r2SCAN meta-GGA run on S_Al at the Σ7 (321)[-111] STGB in CsCl-type RuAl, 3.0 at/nm² of solute finished: shortest S-Ru distance = 2.21 Å, shortest S-Al distance = 2.78 Å, Bader charge of the S solute = -0.62 e, expansion normal to the boundary, relative to the clean one = -0.07 Å